Computed values

- Al$_2$NP (P3m1): PBE+D4 density of electronic states g(E) within roughly 0.2 eV on either side of the Fermi level 0.257 states/eV per atom
- Ti2S2Te (I41md): WC density of electronic states g(E) within roughly 0.2 eV on either side of the Fermi level 0.818 states/eV per atom
- RhCoAu2 (C2/m): GGA-PBE density of electronic states g(E) within roughly 0.2 eV on either side of the Fermi level 1.239 states/eV per atom, mean Fermi speed 2.803 10⁵ m/s, near-E$_F$ spin polarization -62.04 %, maximum local spin moment 1.888 μ_B
- Pd$_2$Ni$_2$SiGe$_3$ (Pm), +2% biaxial strain in the (001) plane, other dimensions held: GGA-PBEsol density of electronic states g(E) within roughly 0.2 eV on either side of the Fermi level 0.301 states/eV per atom, E$_{strain}$ 11.40 meV per atom, avg. in-plane stress (+ = tension) 6.233 GPa
- TiTaAl$_4$ (Amm2), -3% uniaxial strain along [010], other dimensions held: vdW-DF-C09 density of electronic states g(E) within roughly 0.2 eV on either side of the Fermi level 0.410 states/eV per atom
- SnSeTe, sheet: LDA density of electronic states g(E) within roughly 0.2 eV on either side of the Fermi level 0.295 states/eV per atom
- Ru$_2$PtNi (P4/mmm): r2SCAN+rVV10 density of electronic states g(E) within roughly 0.2 eV on either side of the Fermi level 1.558 states/eV per atom, mean Fermi speed 3.227 10⁵ m/s
- ordered CrSe$_{0.25}$Te$_{0.75}$ (P4mm): LAK (remark: not the ground state) density of electronic states g(E) within roughly 0.2 eV on either side of the Fermi level 0.422 states/eV per atom, near-E$_F$ spin polarization 39.98 %, maximum local spin moment 0.442 μ_B
- ZrVN$_2$ (P4/mmm), +2.25% uniaxial strain along [110]: revTPSS density of electronic states g(E) within roughly 0.2 eV on either side of the Fermi level 0.635 states/eV per atom, mean Fermi speed 3.960 10⁵ m/s, near-E$_F$ spin polarization 47.24 %, maximum local spin moment 1.340 μ_B
- HfZrTi$_2$Si$_4$ (Pm), +3.6% biaxial strain in the (001) plane, other dimensions held: revTPSS density of electronic states g(E) within roughly 0.2 eV on either side of the Fermi level 0.298 states/eV per atom
- Al3RhN (Pm-3m): GGA-PBE density of electronic states g(E) within roughly 0.2 eV on either side of the Fermi level 0.274 states/eV per atom, G$_{Hill}$ 43.37 GPa, polycrystalline Young's modulus (Hill) 119.5 GPa, second-order elastic constant C$_{11}$ 191.8 GPa, second-order elastic constant C$_{12}$ 149.1 GPa, second-order elastic constant C$_{44}$ 69.49 GPa
- MnCoSn2 (Fm-3m), -1.6% biaxial strain in the (111) plane: WC (remark: not the ground state) density of electronic states g(E) within roughly 0.2 eV on either side of the Fermi level 1.131 states/eV per atom, mean Fermi speed 2.532 10⁵ m/s, near-E$_F$ spin polarization -54.87 %, maximum local spin moment 2.680 μ_B
- half-Heusler TiFeSb: GGA-PBE density of electronic states g(E) within roughly 0.2 eV on either side of the Fermi level 1.108 states/eV per atom, mean Fermi speed 1.923 10⁵ m/s, near-E$_F$ spin polarization -63.79 %, maximum local spin moment 0.966 μ_B
- Ni2InSb (Immm): GGA-PBE density of electronic states g(E) within roughly 0.2 eV on either side of the Fermi level 0.555 states/eV per atom, mean Fermi speed 4.817 10⁵ m/s
- ordered NiGe$_{0.25}$Si$_{0.75}$ (Pm), +2.25% shear strain between [001] and [100]: optB88-vdW density of electronic states g(E) within roughly 0.2 eV on either side of the Fermi level 0.307 states/eV per atom, E$_{strain}$ 2.387 meV per atom, shear stress 2.658 GPa
- LaRu$_2$As$_2$ (I4/mmm): LDA density of electronic states g(E) within roughly 0.2 eV on either side of the Fermi level 0.546 states/eV per atom
- WC (R3m): r²SCAN density of electronic states g(E) within roughly 0.2 eV on either side of the Fermi level 0.403 states/eV per atom, mean Fermi speed 4.666 10⁵ m/s
- InGaNSb (R3m): GGA-PBEsol density of electronic states g(E) within roughly 0.2 eV on either side of the Fermi level 0.213 states/eV per atom
- Fe$_3$RhN (Pm-3m): WC density of electronic states g(E) within roughly 0.2 eV on either side of the Fermi level 1.224 states/eV per atom, near-E$_F$ spin polarization -3.97 %, maximum local spin moment 2.028 μ_B
- Ga2O3 (P-4m2): r²SCAN density of electronic states g(E) within roughly 0.2 eV on either side of the Fermi level 0.113 states/eV per atom
- NaGaS2 (P-6m2), on the lattice of InGaS2: PBE+D3(BJ) density of electronic states g(E) within roughly 0.2 eV on either side of the Fermi level 0.648 states/eV per atom
- SnSbF (P-6m2), at 4 GPa: PBE+D3(BJ) density of electronic states g(E) within roughly 0.2 eV on either side of the Fermi level 0.439 states/eV per atom, mean Fermi speed 7.395 10⁵ m/s
- alpha-Bi, +4.5% shear strain between [1-100] and [0001]: WC (remark: doubtful: the k-mesh, or the interpolation on it, may be too coarse) density of electronic states g(E) within roughly 0.2 eV on either side of the Fermi level 0.072 states/eV per atom
- Cs2AgPBr6 (P4/mmm): GGA-PBEsol density of electronic states g(E) within roughly 0.2 eV on either side of the Fermi level 0.144 states/eV per atom
- NbWS4, sheet, +1.2% biaxial strain in its plane: LDA (VWN) density of electronic states g(E) within roughly 0.2 eV on either side of the Fermi level 0.437 states/eV per atom
- GeHgSTe (P4/mmm): r2SCAN+SOC density of electronic states g(E) within roughly 0.2 eV on either side of the Fermi level 0.239 states/eV per atom
- AgCu2Al (R3m), at 3 GPa: r²SCAN density of electronic states g(E) within roughly 0.2 eV on either side of the Fermi level 0.257 states/eV per atom
- SrAg$_2$ (Imma), +3% biaxial strain in the (001) plane: r²SCAN density of electronic states g(E) within roughly 0.2 eV on either side of the Fermi level 0.376 states/eV per atom
- Ti$_6$BSi$_2$ (P-62m): GGA-PBE density of electronic states g(E) within roughly 0.2 eV on either side of the Fermi level 0.662 states/eV per atom
- B1 LaP: GGA-PBEsol (remark: doubtful) density of electronic states g(E) within roughly 0.2 eV on either side of the Fermi level 0.113 states/eV per atom
- PdNiGe$_2$ (Pmn2$_1$), +1% uniaxial strain along [100], other dimensions held: GGA-PBE density of electronic states g(E) within roughly 0.2 eV on either side of the Fermi level 0.294 states/eV per atom, E$_{strain}$ 0.653 meV per atom, uniaxial stress (tension positive) 1.425 GPa
- SnMoS$_2$Se$_2$ (P3m1), -1.6% biaxial strain in the (0001) plane: PBE+D3(BJ) density of electronic states g(E) within roughly 0.2 eV on either side of the Fermi level 0.287 states/eV per atom